First-principles data

O$_{2}$ molecule at an interstitial site in amorphous InGaZnO with an In:Ga:Zn ratio of 1:2:1, void-adjacent site whose q = 0 configuration is triplet O$_{2}$ bound end-on to Zn, O–Zn = 2.32 Å, distal O not metal-bound / DD-PBE0 (remark: a learned potential made the glass; not checked against measurements, and a related check on crystals missed; one site in one model) / charge-state transition level (-2/0) under the CBM 1.20 eV / charge-state transition level (-1/0) under the CBM 1.47 eV / charge-state transition level (-2/-1) under the CBM 0.94 eV
N dopant at the O site of amorphous Ga-Zn-O with cation ratio Ga:Zn = 1:2, in place of an O atom that had two Ga neighbors at 1.83 and 1.85 Å and one Zn neighbor at 1.99 Å / HSE06 (relaxed in HSE06) (remark: a learned potential made the glass; not checked against measurements, and a related check on crystals missed; the RPA puts such levels lower in energy; one site in one model) / charge-state transition level (-1/+1) under the CBM 1.55 eV
oxygen vacancy in 5:1:3 amorphous In-Ga-Zn oxide (In:Ga:Zn cation ratio), 168-atom supercell, sample 2 / HISS (remark: a learned potential made the glass; not checked against measurements) / E$_{CBM}$ − ε(+2/0), each charge state in its own ground-state site -0.15 eV
N_O in amorphous In-Ga-Zn-O (In:Ga:Zn = 4:1:1), on a fourfold-coordinated O site with In neighbors at 2.14, 2.18, 2.24 and 2.40 Å in the defect-free host / HISS (remark: a learned potential made the glass; not checked against measurements, and a related check on crystals missed; one site in one model) / charge-state transition level (-1/+1) under the CBM 0.98 eV / charge-state transition level (-1/+1) referenced to the VBM 2.00 eV
O_i in a-In-Zn-O (In:Zn = 1:3), site where the 0 charge state forms a peroxide anion, one O coordinated to three Zn at 1.98, 2.04 and 2.42 Å, the other to two Zn at 1.98 and 2.04 Å / DD-PBE0 (remark: a learned potential made the glass; not checked against measurements, and a related check on crystals missed; one site in one model) / charge-state transition level (-2/0) under the CBM 0.66 eV / charge-state transition level (-2/0) referenced to the VBM 2.12 eV
O$_{2}$ molecule at an interstitial site in amorphous InGaZnO with an In:Ga:Zn ratio of 2:3:1, site next to a void, relaxing at q = 0 to triplet O$_{2}$ with no O–metal bonds / r2SCAN meta-GGA (remark: a learned potential made the glass; not checked against measurements, and a related check on crystals missed; one site in one model; includes a lasting rearrangement of the glass) / charge-state transition level (-1/0) under the CBM 0.43 eV / charge-state transition level (-2/-1) under the CBM 0.44 eV
oxygen interstitial (O_i) in a-In-Ga-Zn-O with In:Ga:Zn = 2:1:3, at a site where it rests at charge 0 as a peroxide ion, with O bonded to Zn at 2.01 Å, Zn at 2.01 Å, Zn at 2.05 Å, and O bonded to Zn at 1.92 Å, In at 2.20 Å / r2SCAN meta-GGA (remark: a learned potential made the glass; not checked against measurements, and a related check on crystals missed; a single hole may be bound too weakly; one site in one model) / charge-state transition level (-1/0) under the CBM 0.57 eV / charge-state transition level (-2/-1) under the CBM 0.86 eV / charge-state transition level (-1/0) referenced to the VBM 0.56 eV / charge-state transition level (-2/-1) referenced to the VBM 0.27 eV
N on O's site in amorphous In-Ga-Zn oxide (In:Ga:Zn = 2:1:1), at an O site originally bonded to Ga at 1.87 Å, In at 2.05 Å, In at 2.14 Å / HISS (remark: a learned potential made the glass; not checked against measurements, and a related check on crystals missed; one site in one model) / charge-state transition level (-1/+1) under the CBM 1.25 eV / charge-state transition level (-1/+1) referenced to the VBM 1.80 eV
hydrogen interstitial (H_i) in a-In-Ga-Zn-O with In:Ga:Zn = 2:2:1, 168-atom supercell, sample 8 / HSE06 (relaxed in HSE06) (remark: a learned potential made the glass; not checked against measurements; the RPA puts such levels lower in energy) / (+1/-1) transition level below the conduction band minimum (most stable site for each charge state, hydride only for charge -1) -0.75 eV / E$_{CBM}$ − ε(+1/-1), each charge state in its own ground-state site -0.57 eV
Cl_O in amorphous In-Ga-Zn-O (In:Ga:Zn = 1:4:1), O site with d(O–Ga) = 1.82 Å, d(O–Zn) = 1.96 Å, d(O–In) = 2.08 Å in the defect-free cell / HISS (remark: a learned potential made the glass; not checked against measurements; one site in one model; includes a lasting rearrangement of the glass) / charge-state transition level (-1/+1) under the CBM -0.21 eV
oxygen interstitial (O_i) in a-In-Ga-Zn-O with In:Ga:Zn = 5:1:6, at a site where it rests at charge 0 as a peroxide ion, with O bonded to In at 2.24 Å, In at 2.31 Å, Zn at 2.42 Å, and O bonded to In at 2.20 Å, In at 2.31 Å, In at 2.35 Å / DD-PBE0 (remark: a learned potential made the glass; not checked against measurements, and a related check on crystals missed; a single hole may be bound too weakly; one site in one model) / charge-state transition level (-1/0) under the CBM 0.30 eV / charge-state transition level (-2/-1) under the CBM 1.55 eV / charge-state transition level (-1/0) referenced to the VBM 2.62 eV / charge-state transition level (-2/-1) referenced to the VBM 1.37 eV
N_O in amorphous In-Ga-Zn-O (In:Ga:Zn = 3:1:2), at the oxygen site whose three bonds to indium measured 2.07, 2.13 and 2.15 Å before defect formation / HSE06 hybrid DFT (remark: a learned potential made the glass; not checked against measurements, and a related check on crystals missed; the RPA puts such levels lower in energy; one site in one model; includes a lasting rearrangement of the glass) / charge-state transition level (-1/+1) under the CBM 0.09 eV
N_O in amorphous In-Ga-Zn-O (In:Ga:Zn = 4:2:3), at the oxygen site whose three bonds to indium measured 2.07, 2.10 and 2.17 Å before defect formation / HSE06 hybrid DFT (remark: a learned potential made the glass; not checked against measurements, and a related check on crystals missed; the RPA puts such levels lower in energy; one site in one model) / charge-state transition level (-1/+1) under the CBM 0.46 eV
F_O in low-density a-InGaZnO$_{4}$ (5.53 g/cm³), O site originally coordinated by Ga (1.90 Å) and three In (2.25, 2.25 and 2.32 Å) / HSE06 hybrid DFT (remark: a learned potential made the glass; not checked against measurements; one site in one model; includes a lasting rearrangement of the glass; a lower form of another sort isn't counted) / charge-state transition level (-1/+1) under the CBM -0.92 eV
N on O's site in amorphous In-Ga-Zn oxide (In:Ga:Zn = 3:1:1), at an O site originally bonded to Zn at 1.91 Å, Zn at 1.94 Å, In at 2.10 Å / HISS (remark: a learned potential made the glass; not checked against measurements, and a related check on crystals missed; one site in one model; may include the glass's own relaxation; includes a lasting rearrangement of the glass) / charge-state transition level (-1/+1) under the CBM 1.04 eV / charge-state transition level (-1/+1) referenced to the VBM 2.08 eV
N on O's site in amorphous In-Ga-Zn oxide (In:Ga:Zn = 1:1:2), at an O site originally bonded to Zn at 1.97 Å, Zn at 2.07 Å, In at 2.13 Å, In at 2.29 Å / DD-PBE0 (remark: a learned potential made the glass; not checked against measurements, and a related check on crystals missed; a single hole may be bound too weakly; one site in one model) / charge-state transition level (0/+1) under the CBM 1.53 eV / charge-state transition level (-1/0) under the CBM 1.42 eV / charge-state transition level (0/+1) referenced to the VBM 1.88 eV / charge-state transition level (-1/0) referenced to the VBM 1.99 eV